- HgCdTeSe (R3m): r2SCANh net spin moment 0.00 μB per atom
- HSY (No. 187): DFT-r2SCAN net spin moment 0.00 μB per atom
- indium telluride In₂Te (No. 166): r2SCAN+rVV10 net spin moment 0.00 μB per atom
- Mg-Rh compound MgRh₂ (No. 194): r2SCAN+rVV10 net spin moment 0.00 μB per atom
- cobalt zinc silicide Co₂ZnSi (No. 225): DFT-r2SCAN net spin moment 0.00 μB per atom
- Ag₂HgS₂Se₂Si (No. 31): r2SCAN+rVV10 net spin moment 0.00 μB per atom
- Rb2O2 (Immm): r2SCAN+rVV10 net spin moment 0.00 μB per atom
- CdSnO3 (Pnma): r2SCAN+rVV10 net spin moment 0.00 μB per atom
- Ag₂Se₃SiTeZn (No. 8): DFT-r2SCAN net spin moment 0.00 μB per atom
- Ge₂N₆Sr₅ (No. 15): DFT-r2SCAN net spin moment 0.00 μB per atom
- cerium nickel zinc silicide Ce₂Ni₃ZnSi₄ (No. 115): DFT-r2SCAN net spin moment 0.00 μB per atom
- CN₂Zr₃ (No. 164): DFT-r2SCAN net spin moment 0.00 μB per atom
- Al₄O₁₈Si₅Zn₂ (No. 66): DFT-r2SCAN net spin moment 0.00 μB per atom
- AlIO₆Pb (No. 149): r2SCAN+rVV10 net spin moment 0.00 μB per atom
- strontium lead nitride Sr₉Pb₃N₂ (No. 164): DFT-r2SCAN net spin moment 0.06 μB per atom
- rock-salt MgSe (Fm-3m): r2SCAN+rVV10 net spin moment 0.00 μB per atom